crystal & symmetry & theory & reflectivity at 450 nm [%] & reflectivity at 550 nm [%] & reflectivity at 633 nm [%] & reflectivity at 650 nm [%] \\
\hline
V₆MnNi & Pm3̄, no. 200 & r²SCAN & 58 & 66 & 68 & 69 \\